DFT results

An In atom (bonded to 6 O at 2.10 to 2.50 Å) in a-In–Ga–Zn–O with cation ratio In:Ga:Zn = 1:4:1 (pristine, quenched model 8) was studied in r2SCAN (remark: such values missed their lab check, which had only other elements; a learned potential made the glass), where its ¹¹⁵In quadrupole coupling C_Q (eQV_zz/h) equals -187 MHz and its ηQ equals 0.43.